DFT results

1. NOP (Cc, No. 9), nitrogen-site arsenic, 12.5% As-doped: WC theoretical widest DOS gap near the Fermi level E_F 3.045 eV, theoretical ε(lowest unoccupied) − ε(highest occupied) 3.045 eV
2. Au6CuAl2 (Fmmm), (010) surface, 11.2 Å film: r2SCAN average nearest-neighbor distance 2.629 angstrom, separation of the film's two opposite outermost atomic planes 9.002 angstrom, minimum atomic pair distance r_min 2.583 angstrom